DFT results

compound & symmetry & theory & Hill shear modulus [GPa] & VRH-averaged elastic modulus E [GPa] & elastic stiffness c11 [GPa] & elastic stiffness c12 [GPa] & elastic stiffness c13 [GPa] & elastic stiffness c33 [GPa] \\
\hline
Na8HfO6 & R-3 & SevenNet-0 (machine-learned potential) & 27.26 & 71.23 & 105.6 & 58.01 & 40.33 & 76.87 \\